Simulation summary

When the (100) surface of InGaAlSb3 (space group Imm2) (4.4 Å film) is calculated with DFT (PBEsol), the average distance from each atom to its closest neighbor is 2.648 Å, the film thickness t from the outermost nuclear positions is 2.943 Å and the minimum atomic pair distance r_min is 2.606 Å.
When a 2D slab of CdI2-type hafnium(IV) sulfide (3-layer) is calculated with PBE+D3(BJ), the average distance from each atom to its closest neighbor is 2.537 Å, the height difference Δz between the highest and lowest atoms is 14.46 Å and the average layer-to-layer distance is 5.771 Å.
When the (100) surface of CrB-type YSi (space group Cmcm) (4.3 Å film) is calculated with DFT (PBE), the average distance from each atom to its closest neighbor is 2.658 Å, the film thickness t from the outermost nuclear positions is 2.259 Å and the minimum atomic pair distance r_min is 2.434 Å.
We ran DFT (PBEsol) on the (112̄0) facet of Cd₄HgTe₅ (space group R3m) (9.2-Å-thick slab) and found that its average distance from each atom to its closest neighbor is 2.768 Å, its film thickness t from the outermost nuclear positions is 7.463 Å and its minimum atomic pair distance r_min is 2.759 Å.
When the (100) facet of lithium manganese arsenate (space group I4̄) (10.0-Å-thick slab) is calculated with DFT (PBE), the average distance from each atom to its closest neighbor is 1.789 Å, the film thickness t from the outermost nuclear positions is 9.481 Å and the minimum atomic pair distance r_min is 1.676 Å.
When the (101̄0) facet of tungsten mononitride (space group P6₃mc) (5.1-Å-thick slab) is calculated with DFT (PBE), the average distance from each atom to its closest neighbor is 1.919 Å, the film thickness t from the outermost nuclear positions is 3.452 Å and the minimum atomic pair distance r_min is 1.919 Å.
We ran DFT (PBEsol) on the (110) facet of molybdenum monocarbide (space group F4̄3m) (14.8-Å-thick slab) and found that its average distance from each atom to its closest neighbor is 1.987 Å, its film thickness t from the outermost nuclear positions is 13.50 Å and its minimum atomic pair distance r_min is 1.916 Å.
When the (110) facet of CoScTe (space group F4̄3m) (6.3-Å-thick slab) is calculated with DFT (PBEsol), the average distance from each atom to its closest neighbor is 2.489 Å, the film thickness t from the outermost nuclear positions is 4.455 Å and the minimum atomic pair distance r_min is 2.386 Å.